First-principles data

YOF (Pnma) / r²SCAN / field gradient Vzz (F) -3.07 ×10²¹ V/m² / field gradient's asymmetry (F) 0.29
Ce2CuPuS5 (Cmc21) / r²SCAN / energy above hull 25 meV/atom / cohesive energy 5.30 eV/atom / density 6.26 g/cm³
NaPtIO6 (P-31c) / r²SCAN / distance to the next valence band 0.00 eV
Ga4AgBa3 (No. 59) / r²SCAN / colour CIELAB (L*) 77 / colour CIELAB (a*) 0.00 / colour CIELAB (b*) 2 / colour CIELAB (C*) 2
RhNiLaSbAs (No. 129) / r²SCAN / permittivity at 633 nm (ε1) 2.5 / permittivity at 633 nm (ε2) 19
Ir6Ru3Ni2 (No. 2) / r²SCAN / mean Bader charge (Ni) 0.23 e / mean Bader charge (Ru) 0.25 e / mean Bader charge (Ir) -0.20 e
Hf5Ge3B (No. 193) / r²SCAN / field gradient Vzz (Ge) 7.25 ×10²¹ V/m² / field gradient's asymmetry (Ge) 0.95 / quadrupole coupling size (Ge) 34.4 MHz / highest NQR line (Ge) 5.28 MHz / field gradient Vzz (B) 0.73 ×10²¹ V/m² / field gradient's asymmetry (B) 0.00
GaInPb2S5 (No. 36) / r²SCAN / mean Bader charge (Pb) 1.11 e / mean Bader charge (In) 1.43 e / mean Bader charge (Ga) 1.30 e / mean Bader charge (S) -0.99 e
MnLiFr2H6 (No. 164) / r²SCAN / energy of formation -0.3 eV per atom
TcRbCsI6 (No. 149) / HSE / computed least direct gap 2.20 eV
Pd2La4N (No. 12) / r²SCAN / nearest neighbours (La–N) 2.59 Å / nearest neighbours (Pd–Pd) 2.98 Å
RaLiB3S6 (No. 9) / r²SCAN / electrons per atom (filled shells, B 2p) 2.3 / electrons per atom (filled shells, S 3p) 4.6 / band centre from the valence band top (filled shells, S 3p) -2.21 eV